{"formula": "ZnCrF5", "sg": "C2/c", "xc": "r2SCAN+DMFT at 600 K", "magnetic-ion contribution to the states at the poorer edge of that gap [%]": 91}
{"formula": "Fe3O2(O2)3", "sg": "R-3m", "xc": "PBEsol+DMFT at 600 K", "magnetic-ion contribution to the states at the poorer edge of that gap [%]": 0.00}
{"formula": "Ruddlesden-Popper Sr4Fe3O10", "xc": "PBEsol+DMFT at 600 K", "magnetic-ion contribution to the states at the poorer edge of that gap [%]": 0.00}
{"formula": "rock-salt NiO", "case": "double counting: following, bands: r2scan, kelvin: 600", "xc": "r2SCAN+DMFT at 600 K", "magnetic-ion contribution to the states at the poorer edge of that gap [%]": 0.00}
{"formula": "SrPbMnS4", "sg": "Fdd2", "xc": "PBEsol+DMFT at 600 K", "magnetic-ion contribution to the states at the poorer edge of that gap [%]": 4}
{"formula": "GdCrB4", "sg": "Pbam", "xc": "PBEsol+DMFT at 600 K", "magnetic-ion contribution to the states at the poorer edge of that gap [%]": 0.00}
{"formula": "MgNi2O4", "sg": "I41/amd", "xc": "r2SCAN+DMFT at 600 K", "magnetic-ion contribution to the states at the poorer edge of that gap [%]": 57}
{"formula": "perovskite RbMnF3", "xc": "PBEsol+DMFT at 600 K", "magnetic-ion contribution to the states at the poorer edge of that gap [%]": 0.00}